α-cristobalite SiO2(101) with 4.9 single silanols per nm², O atom (in a molecule with no bond to the surface; bonded to H and C; donating an H bond to O) of intact adsorbed tBuCOOH, coverage 0.61 per nm² by r2SCAN ΔSCF on r2SCAN+rVV10 geometries (remark: its lab check passed, but had no case like this) => O 1s core-electron binding energy (CEBE) from the adsorbate-free substrate's vacuum level on a scale anchored to one measured line 539.37 eV, O 1s chemical shift referenced to the substrate's own O 1s line 1.39 eV, ΔBE_initial(O 1s) vs. substrate peak 1.14 eV, O 1s core-level shift from the substrate line (final-state part only) 0.25 eV